Computed values

Compound & Case & Method & Remark & Result \\
\hline
amorphous gallium zinc oxide with an atomic Ga:Zn ratio of 1:1 & O atom (bonded to 2 Ga and 1 Zn at 1.83 to 1.94 Å), quenched structure 5, no defects & r2SCAN & such values missed their lab check; a learned potential made the glass & quadrupole coupling C_Q of ¹⁷O 5.36 MHz; field-gradient asymmetry η 0.14 \\
amorphous multicomponent oxide with In, Ga and Zn cations in a mole ratio of 4:2:3 & O atom (bonded to 1 In, 1 Ga and 1 Zn; to 1 In, 1 Ga and 2 Zn without the defect; 3.20 Å from the defect) at an O vacancy with one H 3.7 Å away (charge -1; as H on metal; the missing O was bonded to 1 In, 1 Ga and 2 Zn; the metals nearest to the vacant site are Zn at 1.6 Å, In at 2.0 Å, In at 2.2 Å, Zn at 2.3 Å and Ga at 3.0 Å) & r2SCAN & such values missed their lab check; a learned potential made the glass; it may ionize in a larger cell; metals trap two of the electrons, and in HSE06 such forms are almost never as stable as charge +1 & quadrupole coupling C_Q of ¹⁷O 3.29 MHz; field-gradient asymmetry η 0.57 \\
amorphous indium zinc oxide with an atomic In:Zn ratio of 5:1 & O atom (bonded to 4 In; 3.25 Å from the defect) at interstitial H (charge +1; as a hydroxyl; nearest metals In at 2.6 Å, In at 2.7 Å, In at 2.8 Å, In at 2.9 Å and In at 3.0 Å) & LAK on r2SCAN geometries & such values missed their lab check; a learned potential made the glass & quadrupole coupling C_Q of ¹⁷O -3.00 MHz \\
amorphous In-Ga-Zn oxide (In:Ga:Zn = 3:1:2) & O atom (bonded to 2 In and 1 Ga; 3.97 Å from the defect) at an O vacancy with one H 2.3 Å away (charge -1; as H on metal; the missing O was bonded to 3 In and 1 Ga; the metals nearest to the vacant site are Ga at 1.8 Å, In at 2.1 Å, In at 2.3 Å, In at 2.7 Å and Zn at 3.0 Å) & r2SCAN & such values missed their lab check; a learned potential made the glass; the structure isn't a minimum in HSE06; it may ionize in a larger cell; metals trap two of the electrons, and in HSE06 such forms are almost never as stable as charge +1 & quadrupole coupling C_Q of ¹⁷O 4.84 MHz; field-gradient asymmetry η 0.12 \\
amorphous indium zinc oxide with an atomic In:Zn ratio of 2:1 & O atom (bonded to 3 In; 1.61 Å from the defect) at interstitial H (charge +1; as a hydroxyl; nearest metals In at 2.6 Å, In at 2.7 Å, In at 2.8 Å, In at 2.9 Å and In at 3.0 Å) & LAK on r2SCAN geometries & such values missed their lab check; a learned potential made the glass & quadrupole coupling C_Q of ¹⁷O -4.35 MHz \\
amorphous InGaZnO$_4$ & O atom (bonded to 1 In and 3 Zn; 2.79 Å from the defect) at an O vacancy holding two H (charge 0; as one H on metal and a hydroxyl; the missing O was bonded to 3 In; nearest metals In at 2.0 Å, In at 2.2 Å, In at 2.3 Å, Zn at 3.0 Å and In at 3.2 Å) & r2SCAN & such values missed their lab check; a learned potential made the glass; includes a lasting rearrangement of the glass & quadrupole coupling C_Q of ¹⁷O -0.88 MHz; field-gradient asymmetry η 0.68 \\
amorphous multicomponent oxide with In, Ga and Zn cations in a mole ratio of 1:3:2 & O atom (bonded to 1 In, 1 Ga and 1 Zn; 3.76 Å from the defect) at interstitial H (charge +1; as a hydroxyl; nearest metals Ga at 2.4 Å, Zn at 2.6 Å, In at 3.0 Å, Ga at 3.1 Å and Zn at 3.3 Å) & LAK on r2SCAN geometries & such values missed their lab check; a learned potential made the glass & quadrupole coupling C_Q of ¹⁷O 5.49 MHz \\
amorphous multicomponent oxide with In, Ga and Zn cations in a mole ratio of 1:2:1 & O atom (bonded to 3 Ga; 3.85 Å from the defect) at interstitial H (charge +1; as a hydroxyl; nearest metals Ga at 2.5 Å, Ga at 2.5 Å, Zn at 2.9 Å, In at 3.0 Å and In at 3.9 Å) & r2SCAN & such values missed their lab check; a learned potential made the glass & quadrupole coupling C_Q of ¹⁷O 5.74 MHz; field-gradient asymmetry η 0.63 \\
amorphous indium gallium oxide with an atomic In:Ga ratio of 3:1 & O atom (bonded to 4 In; 2.64 Å from the defect) at an O vacancy holding one H (charge +1; as H on metal; the missing O was bonded to 3 In and 1 Ga; nearest metals In at 2.1 Å, Ga at 2.2 Å, In at 2.2 Å, In at 2.5 Å and In at 3.4 Å) & HSE06 on r2SCAN geometries & such values missed their lab check; a learned potential made the glass & quadrupole coupling C_Q of ¹⁷O 2.35 MHz \\
amorphous gallium zinc oxide with an atomic Ga:Zn ratio of 2:1 & O atom (bonded to 2 Ga at 1.78 to 1.79 Å), quenched structure 4, no defects & HSE06 on r2SCAN geometries & such values missed their lab check; a learned potential made the glass & quadrupole coupling C_Q of ¹⁷O 4.65 MHz \\
amorphous multicomponent oxide with In, Ga and Zn cations in a mole ratio of 10:1:1 & O atom (bonded to 4 In; 3.33 Å from the defect) at an O vacancy holding two H (charge +2; as one H on metal and a hydroxyl; the missing O was bonded to 3 In and 1 Ga; nearest metals Ga at 1.8 Å, In at 2.2 Å, In at 2.5 Å, In at 2.8 Å and In at 3.6 Å) & r2SCAN & such values missed their lab check; a learned potential made the glass; includes a lasting rearrangement of the glass; the sign means little, as η is near 1 & quadrupole coupling C_Q of ¹⁷O 1.49 MHz; field-gradient asymmetry η 0.98 \\
amorphous indium gallium oxide with an atomic In:Ga ratio of 1:5 & O atom (bonded to 1 In and 2 Ga; 2.38 Å from the defect) at an O vacancy with one H 2.9 Å away (charge -1; as H on metal; the missing O was bonded to 4 Ga; the metals nearest to the vacant site are Ga at 1.4 Å, Ga at 1.5 Å, Ga at 2.4 Å, Ga at 3.5 Å and Ga at 3.8 Å) & LAK on r2SCAN geometries & such values missed their lab check; a learned potential made the glass; metals trap two of the electrons, and in HSE06 such forms are almost never as stable as charge +1 & quadrupole coupling C_Q of ¹⁷O 4.46 MHz \\
amorphous multicomponent oxide with In, Ga and Zn cations in a mole ratio of 5:1:6 & O atom (neighbours Ga at 1.86 Å (which has 3 O), Zn at 1.96 Å (4 O), Zn at 2.02 Å (5 O), Zn at 2.03 Å (5 O); 2.9 Å from the defect) at an O vacancy (charge 0; the missing O was bonded to 1 In, 1 Ga and 2 Zn; nearest metals Ga at 1.4 Å, Zn at 1.6 Å, Zn at 1.7 Å, In at 2.7 Å and Zn at 3.3 Å) & r2SCAN & such values missed their lab check; a learned potential made the glass & quadrupole coupling C_Q of ¹⁷O -2.95 MHz; field-gradient asymmetry η 0.76 \\
amorphous indium gallium oxide with an atomic In:Ga ratio of 2:1 & O atom (bonded to 1 In and 2 Ga at 1.86 to 2.15 Å) (the lower in coupling of 2 such), quenched structure 4, no defects & r2SCAN & such values missed their lab check; a learned potential made the glass & quadrupole coupling C_Q of ¹⁷O 5.87 MHz; field-gradient asymmetry η 0.32 \\
amorphous multicomponent oxide with In, Ga and Zn cations in a mole ratio of 2:3:1 & O atom (bonded to 1 In, 1 Ga and 2 Zn at 1.96 to 2.12 Å), quenched structure 3, no defects & HSE06 on r2SCAN geometries & such values missed their lab check; a learned potential made the glass & quadrupole coupling C_Q of ¹⁷O -1.09 MHz \\
amorphous multicomponent oxide with In, Ga and Zn cations in a mole ratio of 1:4:1 & O atom (bonded to 2 Ga and 1 Zn; 3.07 Å from the defect) at an O vacancy holding two H (charge +2; as one H on metal and a hydroxyl; the missing O was bonded to 3 Ga and 1 Zn; nearest metals Ga at 1.8 Å, Ga at 2.0 Å, Ga at 2.4 Å, Zn at 2.7 Å and Ga at 3.5 Å) & HSE06 on r2SCAN geometries & such values missed their lab check; a learned potential made the glass & quadrupole coupling C_Q of ¹⁷O 6.05 MHz \\
amorphous multicomponent oxide with In, Ga and Zn cations in a mole ratio of 2:1:1 & O atom (bonded to 1 In, 2 Ga and 1 Zn; 2.91 Å from the defect) at interstitial H (charge -1; as H on metal; nearest metals In at 1.8 Å, In at 1.9 Å, Zn at 2.7 Å, Zn at 3.0 Å and In at 3.2 Å) & LAK on r2SCAN geometries & such values missed their lab check; a learned potential made the glass; usually not the lowest form at this charge & quadrupole coupling C_Q of ¹⁷O -1.13 MHz \\
amorphous multicomponent oxide with In, Ga and Zn cations in a mole ratio of 2:1:3 & O atom (bonded to 3 In; 3.17 Å from the defect) at an O vacancy holding one H (charge +1; as H on metal; the missing O was bonded to 2 In and 2 Zn; nearest metals Zn at 2.0 Å, In at 2.1 Å, In at 2.4 Å, Zn at 2.5 Å and Zn at 3.5 Å) & r2SCAN & such values missed their lab check; a learned potential made the glass & quadrupole coupling C_Q of ¹⁷O 5.24 MHz; field-gradient asymmetry η 0.58 \\
amorphous In$_2$O$_3$ & O atom (bonded to 3 In; 3.60 Å from the defect) at an O vacancy (charge +2; the missing O was bonded to 4 In; nearest metals In at 2.3 Å, In at 2.5 Å, In at 2.5 Å, In at 2.7 Å and In at 3.7 Å) & r2SCAN & such values missed their lab check; a learned potential made the glass & quadrupole coupling C_Q of ¹⁷O 4.02 MHz; field-gradient asymmetry η 0.62 \\
amorphous multicomponent oxide with In, Ga and Zn cations in a mole ratio of 3:1:1 & O atom (bonded to 3 In and 1 Zn at 1.96 to 2.24 Å), quenched structure 7, no defects & HSE06 on r2SCAN geometries & such values missed their lab check; a learned potential made the glass & quadrupole coupling C_Q of ¹⁷O -1.99 MHz \\
amorphous In-Ga-Zn oxide (In:Ga:Zn = 3:2:1) & O atom (bonded to 2 In and 1 Ga; 3.08 Å from the defect) at an O vacancy holding one H (charge +1; as H on metal; the missing O was bonded to 1 In, 1 Ga and 1 Zn; nearest metals Ga at 1.7 Å, In at 2.0 Å, Zn at 3.2 Å, Ga at 3.2 Å and In at 3.7 Å) & r2SCAN & such values missed their lab check; a learned potential made the glass; includes a lasting rearrangement of the glass & quadrupole coupling C_Q of ¹⁷O 3.56 MHz; field-gradient asymmetry η 0.68 \\
amorphous indium gallium oxide with an atomic In:Ga ratio of 1:2 & O atom (bonded to 1 In and 2 Ga; 2.52 Å from the defect) at interstitial H (charge -1; as a hydroxyl; nearest metals Ga at 2.4 Å, Ga at 2.5 Å, Ga at 2.7 Å, Ga at 2.8 Å and In at 3.2 Å) & r2SCAN & such values missed their lab check; a learned potential made the glass; it may ionize in a larger cell; metals trap two of the electrons, and in HSE06 such forms are almost never as stable as charge +1 & quadrupole coupling C_Q of ¹⁷O 5.63 MHz; field-gradient asymmetry η 0.42 \\
amorphous indium zinc oxide with an atomic In:Zn ratio of 1:3 & O atom (bonded to 2 In and 2 Zn; 3.48 Å from the defect) at interstitial H (charge +1; as a hydroxyl; nearest metals Zn at 2.4 Å, Zn at 2.5 Å, In at 2.6 Å, In at 2.7 Å and In at 2.7 Å) & r2SCAN & such values missed their lab check; a learned potential made the glass & quadrupole coupling C_Q of ¹⁷O -2.45 MHz; field-gradient asymmetry η 0.49 \\
amorphous indium zinc oxide with an atomic In:Zn ratio of 1:2 & O atom (bonded to 1 In and 3 Zn; 4.00 Å from the defect) at an O vacancy with one H 4.2 Å away (charge -1; as H on metal; the missing O was bonded to 2 In and 2 Zn; the metals nearest to the vacant site are In at 1.6 Å, Zn at 2.0 Å, Zn at 2.5 Å, In at 3.1 Å and Zn at 3.3 Å) & LAK on r2SCAN geometries & such values missed their lab check; a learned potential made the glass; it may ionize in a larger cell; metals trap two of the electrons, and in HSE06 such forms are almost never as stable as charge +1 & quadrupole coupling C_Q of ¹⁷O -0.98 MHz \\